DFT results

Task: estimate the PET-OMat-S (machine-learned potential) result for a neutral N vacancy (next to 3 Al and 3 Sc) in Sc3InAl2N6 (C2/m) (36-atom cell, from the pure elements).
Answer: formation enthalpy 4.04 eV